Compound	Symmetry	System	Theory	Density of states within about 0.4 eV of the Fermi level [states/eV per atom]
Ta3WMo4N4	P4mm	+1.5% biaxial strain in the (001) plane, other dimensions held	PBE	0.334